Computed values

| formula | functional | remark | result |
|---|---|---|---|
| the reaction CH2CCHCCH* → CHCCHCCH* + H* on Mo(321) | harmonic transition-state theory on RPBE//rev-vdW-DF2 | - | log10 of the forward rate constant in s⁻¹ (200 °C) 8.0; log10 of the forward rate constant in s⁻¹ (300 °C) 8.8; log10 of the forward rate constant in s⁻¹ (400 °C) 9.4; log10 of the backward rate constant in s⁻¹ (300 °C, per site at unit coverages) 5.0; log10 of the reaction probability per collision from the gas (300 °C) 0.0 |
| dissociation of adsorbed WHCl₄ into adsorbed WCl₄ and H on W(110) | harmonic transition-state theory on RPBE//rev-vdW-DF2 | - | log10 of the forward rate constant in s⁻¹ (200 °C) 8.2; log10 of the forward rate constant in s⁻¹ (300 °C) 9.2; log10 of the forward rate constant in s⁻¹ (400 °C) 9.8; log10 of the backward rate constant in s⁻¹ (300 °C, per site at unit coverages) 8.5 |
| reaction Ti(Cp)* → Ti(cyclo[CCHCHCHCH])* + H* on Al-terminated γ-TiAl(110) | harmonic transition-state theory on rev-vdW-DF2 | this method missed its lab check on barriers | log10 of the forward rate constant in s⁻¹ (200 °C) -3.5; log10 of the forward rate constant in s⁻¹ (300 °C) -0.7; log10 of the forward rate constant in s⁻¹ (400 °C) 1.2; log10 of the backward rate constant in s⁻¹ (300 °C, per site at unit coverages) 1.5 |
| transfer of CH₂CHCH₂ from adsorbed Co(CH₂CHCH₂) to the Co(0001) surface, leaving a Co adatom | harmonic transition-state theory on RPBE//rev-vdW-DF2 | no saddle, as the path falls straight to the products | log10 of the forward rate constant in s⁻¹ (200 °C) 6.6; log10 of the forward rate constant in s⁻¹ (300 °C) 7.6; log10 of the forward rate constant in s⁻¹ (400 °C) 8.2; log10 of the backward rate constant in s⁻¹ (300 °C, per site at unit coverages) 7.3 |